Simulation summary

When Pm-3m TiIr3(100) on Pnma SrZrO3(101) is calculated with r2SCAN+rVV10, the minimum interfacial distance is 1.98 Å and the interface dipole Δ is 2.22 eV.

When interfacial H interstitial, NiSi(001) on Si(001) (1.12 × 10¹⁴ atoms per square centimeter) is calculated with r²SCAN (remark: the contact is strongly strained; an idealized interface; this method failed its lab check), the E_seg (from bulk Si) is -1.71 eV, the interfacial segregation energy relative to bulk NiSi is -1.03 eV and the transfer energy from bulk Si to bulk NiSi is -0.68 eV.

We ran r2SCAN+rVV10 on a rhodium(001) coating on zircon-type yttrium phosphate (100) and found that its interface spacing is 2.00 Å.

We ran r2SCAN with hybrid band edges on amorphous Nd0.9Sc0.1O1.5 on GaN (remark: a learned potential made the glass; this method failed a lab check: barrier for electrons; 4f levels left out) and found that its conduction-band offset ΔEc (insulator relative to the semiconductor) is 1.665 eV.

We ran r2SCAN with HSE06 band edges on an Os3Ir electrode on amorphous silica (remark: a learned potential made the glass; doubtful) and found that its Schottky barrier height for holes is 4.539 eV.

When a BaMoO3(100)/AuSn(10-10) stack is calculated with r2SCAN+rVV10, the work of separation per unit area is 1.08 J m-2, the minimum interfacial distance is 2.17 Å and the contact potential is -1.15 eV.

When the gallium antimonide (110)/platinum monogermanide interface is calculated with r2SCAN with HSE06 band edges (remark: this method failed a lab check: a barrier's change between two contacts on one III–V crystal; this method failed a lab check: a barrier's change between two nitrides or other such compounds on Si or Ge), the Schottky barrier height for electrons is 0.43 eV and the Schottky barrier height for holes is 0.11 eV.

We ran r2SCAN+rVV10 with HSE06 band edges on Cmcm CrB(111) on P-1 Mg2V2O7(001) (remark: this method failed a lab check: a barrier's change between two metals on one substrate) and found that its Schottky barrier height for electrons is 0.55 eV and its Schottky barrier height for holes is 3.67 eV.

We ran r²SCAN on the amorphous zinc zirconate/4H-SiC heterojunction (remark: a learned potential made the glass) and found that its volumetric mass density of the gate dielectric is 5.281 g/cm3 and its insulator ε∞ is 4.178.

When the gallium arsenide (100)/NbCrN interface is calculated with r²SCAN, the interfacial energy is 0.56 J m-2.

When a crystalline rhodium electrode on amorphous zirconia, with 7 interfacial O atoms per nm² is calculated with r2SCAN with HSE06 band edges (remark: a learned potential made the glass; doubtful), the Schottky barrier height for holes is 2.042 eV.

We ran r2SCAN+rVV10 on a CaAg(010)/beryllium oxide (0001)A stack and found that its minimum interfacial distance is 2.25 Å and its interface dipole Δ is 1.26 eV.

When Pd/GaN junction, Pd(001) on GaN(0001), with Mg_Ga at the interface (0.71 × 10¹⁴ atoms per square centimeter) is calculated with r²SCAN (remark: the reference site may not be converged; an idealized interface; this method failed its lab check on Si and Ge), the interfacial segregation energy relative to bulk GaN is -0.52 eV.

When C2/c K2PaF7(001) on P2/c YTaO4(11-1) is calculated with r2SCAN+rVV10 with HSE06 band edges, the barrier height for holes going from the film to the substrate is -2.24 eV and the barrier height for electrons going from the substrate to the film is -1.96 eV.

When a scandium arsenide (100)/CaGa4O7(110) stack is calculated with r2SCAN+rVV10 (remark: this method failed a lab check: work of separation), the work of separation per unit area is 1.68 J m-2.

We ran r2SCAN+rVV10 on a scandium fluoride (110)/beryllium telluride (110) stack and found that its work of separation per unit area is 1.18 J m-2, its minimum interfacial distance is 1.53 Å and its interface dipole Δ is 0.67 eV.

We ran r2SCAN+rVV10 on a disilicon dinitride oxide (010)/phosphorene stack, which rearranged (remark: an idealized interface; this method failed its lab check) and found that its relaxed-ion interfacial 1/C is -1.5 m²/F and its added EOT (electronic + ionic response) is -0.5 Å.

When P-3m1 SrMg2As2(0001) on Amm2 BaTiO3(010) is calculated with r2SCAN+rVV10, the work of separation per unit area is 0.95 J m-2, the minimum interfacial distance is 1.95 Å and the interface dipole Δ is 0.62 eV.

We ran r²SCAN on Pd2B on c-BN(001) and found that its interfacial energy is 4.39 J m-2.

We ran r2SCAN+rVV10 on a Ta3B2(110)/NbAu2(11-20) stack and found that its work of separation per unit area is 5.00 J m-2, its minimum interfacial distance is 2.73 Å and its contact potential is -0.29 eV.

We ran r²SCAN on substitutional Ga on the Si site at the C49-TiSi2(021)/Si(110) interface (1.19 × 10¹⁴ atoms per square centimeter) (remark: an idealized interface; this method failed its lab check) and found that its electron injection barrier at the contact is 0.52 eV and its barrier height for hole injection from the contact is 0.26 eV.

When a Ti5Si4(001)/PdGa(100) stack is calculated with r2SCAN+rVV10, the work of separation per unit area is 3.13 J m-2, the minimum interfacial distance is 2.45 Å and the contact potential is -0.54 eV.

When a LuIr2(111)/ruthenium diarsenide (010) stack is calculated with r2SCAN+rVV10, the minimum interfacial distance is 2.48 Å and the interface dipole Δ is -0.92 eV.

When a zirconium disilicide (021)/barium magnesium fluoride (010) stack is calculated with r2SCAN+rVV10 (remark: this method failed a lab check: work of separation), the work of separation per unit area is 0.33 J m-2.